SiO₂/Si(001) (model 3), Si atom (bonded to 3 O at 1.63 to 1.65 Å and 1 Si at 2.53 Å; 1.3 Å from the defect's centre; 4.6 Å into the amorphous SiO2 from the interface) at an O vacancy (charge 0; 5.6 Å into the amorphous SiO2 from the interface) in a stack by HSE06 ΔSCF (remark: atoms' shifts narrowly missed their lab check; one small model of the interface; the frozen core made Si's shifts 12% too large in test molecules) → Si 2p core-level shift relative to the same atom in the defect-free structure -0.59 eV
SiO₂/4H-SiC(1-100), Si atom (bonded to 4 O at 1.57 to 1.71 Å; 3.2 Å from the defect's centre; 2.0 Å into the amorphous SiO2 from the interface) at a Si dangling bond (backed by three C) (charge +1; 0.6 Å into the 4H-SiC from the interface) in a stack by r2SCAN ΔSCF on HSE06 geometries (remark: atoms' shifts narrowly missed their lab check; one small model of the interface; the frozen core made Si's shifts 12% too large in test molecules; includes this model's interface dipole) → Si 2p core-level shift (CLS) referenced to the average binding energy inside the 4H-SiC with the defect absent 3.27 eV
HfO2/SiO2 on Si0.75Ge0.25(001) strained to Si, Si atom (bonded to 1 H at 1.48 Å, 2 Si at 2.32 to 2.33 Å and 1 Ge at 2.38 Å; bonded to the added H; 1.6 Å into the Si0.75Ge0.25 from the Si0.75Ge0.25/SiO2 interface at the channel's upper face) at a Si vacancy with added 3 H (charge 0; spin moment 1 μB; 2.9 Å into the Si0.75Ge0.25 from the Si0.75Ge0.25/SiO2 interface at the channel's upper face) in a stack by HSE06 ΔSCF (remark: atoms' shifts narrowly missed their lab check; one small model of the interface; the alloy is an ordered stand-in; the mean of any spin-split line; the frozen core made Si's shifts 12% too large in test molecules) → Si 2p binding energy minus its average over interior sites of the Si₀.₇₅Ge₀.₂₅ without the defect -0.10 eV
Hf0.5Zr0.5O2/SiO2 on Si(001), Si atom (bonded to 4 O at 1.57 to 1.71 Å; 2.6 Å from the defect's centre; 0.5 Å into the amorphous Hf0.5Zr0.5O2 from the SiO2/Hf0.5Zr0.5O2 interface nearest the channel's lower face) at an O vacancy (charge +2; 1.7 Å into the amorphous SiO2 from the SiO2/Hf0.5Zr0.5O2 interface nearest the channel's lower face) in a stack by HSE06 ΔSCF (remark: atoms' shifts narrowly missed their lab check; one small model of the interface; the frozen core made Si's shifts 12% too large in test molecules) → Si 2p core-level shift relative to the same atom in the defect-free structure 0.45 eV
SiO2 on the polar faces of Al0.25Ga0.75N, added Si atom (bonded to 4 N at 1.72 to 1.97 Å; 1.6 Å into the Al0.25Ga0.75N from the interface at the metal face (0001) of Al0.25Ga0.75N) at a Ga dangling bond (backed by three N) with Si in place of the Ga (charge +2; 1.6 Å into the Al0.25Ga0.75N from the interface at the metal face (0001) of Al0.25Ga0.75N) in a stack by HSE06 ΔSCF (remark: atoms' shifts narrowly missed their lab check; one small model of the interface; the frozen core made Si's shifts 12% too large in test molecules; includes this model's interface dipole) → Si 2p core-level shift with respect to the mean binding energy in the interior of a-SiO₂ without the defect 0.65 eV
m-HfO₂(001) on a-SiO₂, Si atom (bonded to 5 O at 1.66 to 1.80 Å; 2.6 Å from the defect's centre; 0.5 Å into the amorphous SiO2 from the interface) at an O vacancy (charge +2; 2.0 Å into the amorphous SiO2 from the interface) in a stack by r2SCAN ΔSCF on HSE06 geometries (remark: atoms' shifts narrowly missed their lab check; one small model of the interface; atoms move off their sites; the frozen core made Si's shifts 12% too large in test molecules) → Si 2p core-level shift with respect to the mean binding energy in the interior of a-SiO₂ without the defect 0.02 eV
hexagonal BN, B-on-N antisite defect adjacent to Si replacing B, at the measured lattice, charge -1, atom: Si with 2 N at 1.69 Å and 1 B at 1.75 Å, part of the defect by PBEsol ΔSCF on r2SCAN geometries (remark: such values missed their lab check; the frozen core may make Si's shifts 10 to 20% too large) → Si 2p core-level shift with respect to Si_B in the +1 charge state -4.11 eV
4H-SiC (P63mc), C on Si's site next to N on C's site, 4H polytype, charge -1, on the Si site with 4 C at 1.88 to 1.89 Å and the C site with 4 Si at 1.88 to 1.90 Å, atom: Si with 1 N at 1.77 Å and 3 C at 1.88 to 1.89 Å, 1.8 Å from the defect by HSE06 ΔSCF on r2SCAN geometries (remark: such values missed their lab check; the frozen core may make Si's shifts 10 to 20% too large) → Si 2p XPS chemical shift vs. the equivalent site in the defect-free crystal -0.01 eV, Si 2p XPS chemical shift vs. the mean of all silicon sites in the defect-free crystal 0.01 eV